Calculated properties

1. Ga1 O3 Ti1 in C2, monoclinic: r²SCAN+U net magnetization 0.0 Bohr magnetons per atom
2. Mg1 N1 P1 S2 in I-4, tetragonal: r²SCAN+rVV10 net magnetization 0.0 Bohr magnetons per atom